* O at a Σ = 5 (001) twist boundary in fcc Rh, one solute atom per 0.72 nm²: PBEsol (remark: the same calculation in r2SCAN missed its lab check) solute binding energy at the most stable site relative to an interstitial site in bulk Rh, negative if bound -1.49 eV
* B at the coincidence interface of Rh(111) with O-terminated α-quartz SiO2(0001), one solute atom per 0.81 nm², matched at 13:4 surface cells, rotated by 13.9°, SiO2 strained by -1.5% and -1.5%: PBEsol (remark: not checked against measurements; an idealized interface, with no sites tried inside the SiO2) solute binding energy at the most stable site relative to an interstitial site in bulk Rh, negative if bound -3.02 eV